Computed values

Within PBEsol+DMFT, substitutional Sc on the Pt site (site 2 of 2) in D022 VPt3 (1 in 27) is found to have a long-time d-shell moment in the paramagnet (maximum over sites) of 0.868 Bohr magnetons and a max. d-shell μ_inst of 2.049 Bohr magnetons. The (010) surface of Sc5ZrRh6 (Cmmm) (6.7 Å film) was studied in GGA-PBEsol, where its electronic density of states near the Fermi level (within about 0.2 eV) equals 0.700 states/eV per atom.